Computed values

r²SCAN gives 14H-SiC (+1.5% (101̄0) biaxial strain, out-of-plane dimension fixed) (remark: doubtful) an energy difference ΔE with respect to the unstrained lattice of 8.341 meV per atom.
r²SCAN predicts that Ge2 Sb2 Se2 Te3 (space group Cm) ([100] axis strained uniaxially by +1.5%) has an energy difference ΔE with respect to the unstrained lattice of 0.737 meV per atom and a σ_uniaxial (tensile > 0) of 0.560 GPa.